DFT results

Formula & Space group & System & Theory & Remark & Formation enthalpy [eV per atom] & experiment \\
\hline
tetragonal HfSnGe$_2$O$_8$ & I$\bar{4}$, tetragonal & - & DFT (PBE) & doubtful: it includes the strain energy of another functional's geometry & -2.0 & - \\
2H-ZnSe & - & - & PBE+D4 & - & -0.7 & ZnSe (F-43m): formation enthalpy -163.2 kJ/mol (298 K) \\
rhombohedral BaAu$_4$As$_2$ & R$\bar{3}$m, rhombohedral & - & DFT (PBE) & - & -0.3 & - \\
rhombohedral TiSeTe & R3m, rhombohedral & - & PBE+D3(BJ) & - & -0.8 & - \\
orthorhombic ordered Ta$_{0.5}$Nb$_{0.5}$N & Amm2, orthorhombic & Amm2 order with 58% unlike pairs & PET-OMAD-S (machine-learned potential) & - & -1.4 & - \\
trigonal ordered MnS$_{0.5}$Te$_{0.5}$ & P3m1, trigonal & - & DFT (PBE) & doubtful & -0.3 & - \\
monoclinic HfO$_2$ & - & - & DFT (PBEsol) & - & -3.7 & formation enthalpy -3.845 eV/atom (monoclinic, 298 K) \\
rhombohedral Na$_2$SnMoO$_6$ & R$\bar{3}$, rhombohedral & - & DFT (r2SCAN) & doubtful: it includes the strain energy of another functional's geometry & -2.0 & - \\